Task: estimate the optPBE-vdW result for a Cd dopant on a Ga site (site 1 of 3) in La4Ga3Sn (Pmm2) (1/12 substitution).
Answer: density of states within about 0.4 eV of the Fermi energy 1.046 states/eV per atom

Q: What does DFT (PBEsol) give for a neutral O vacancy (next to 2 Cr) in WCr2BiO8 (Cmmm) (periodic cell with 24 atoms)?
A: The density of states within about 0.4 eV of the Fermi energy is 0.239 states/eV per atom, the near-E_F spin polarization is 79.51 %, the total spin magnetic moment of the cell is 12 μ_B and the largest local spin magnetic moment μ_spin is 2.351 μ_B.

Task: estimate the DFT (PBEsol) result for a Cu dopant on an Ag site in LaRhAgGa2 (Cmme) (1/6 substitution).
Answer: density of states within about 0.4 eV of the Fermi energy 0.538 states/eV per atom

Q: What does HSE06 hybrid DFT give for Ti2Nb5Mo (I4/mmm)?
A: The density of states within about 0.4 eV of the Fermi energy is 1.117 states/eV per atom.

Q: What does DFT (PBEsol) give for a neutral Hf vacancy in Hf6In2N (Fm-3m) (36-atom cell)?
A: The density of states within about 0.4 eV of the Fermi energy is 0.807 states/eV per atom.

Q: What does DFT-LDA give for a neutral O interstitial in TaCo2B4 (Immm) (35-atom cell)?
A: The density of states within about 0.4 eV of the Fermi energy is 0.392 states/eV per atom.

Task: estimate the HSE06 hybrid DFT result for Ti3In (Pm-3m).
Answer: density of states within about 0.4 eV of the Fermi energy 0.859 states/eV per atom

Q: What does HSE12 give for ikunolite (Bi4S3)?
A: The density of states within about 0.4 eV of the Fermi energy is 0.122 states/eV per atom.